Formula; Symmetry; Theory; Result; lab value
LiAlGeTe4; I-4; HSE06; theoretical minimum direct band gap 2.12 eV; -
triclinic SrSi₇P₁₀; P1; HSE06; theoretical minimum direct band gap 1.48 eV; -
rhombohedral Ca₂Hf₇O₁₆; R-3; PBE0; "theoretical minimum direct band gap 6.77 eV; theoretical band gap in the presence of spin-orbit coupling 6.74 eV; crystal density 8.63 g/cc; E_compound − E_competing phases 0 meV per atom"; density = 8.346 g/cm³ (powder)
Ag2CdSnTe3S; Cm; HSE06; theoretical minimum direct band gap 0.61 eV; -
monoclinic AgAlTeS; Cc; r2SCANh; "theoretical minimum direct band gap 2.54 eV; theoretical band gap in the presence of spin-orbit coupling 2.49 eV; crystal density 4.78 g/cc; E_compound − E_competing phases 43 meV per atom"; -
orthorhombic Ca₄SbBr₅; Cmmm; HSE06; theoretical minimum direct band gap 2.50 eV; -
Ti3Sn2O10; Cmm2; HSE06; "theoretical minimum direct band gap 3.40 eV; theoretical band gap in the presence of spin-orbit coupling 3.41 eV"; -
Zn2SiS4; I-4; HSE06; "theoretical minimum direct band gap 3.97 eV; crystal density 3.34 g/cc; E_compound − E_competing phases 42 meV per atom"; -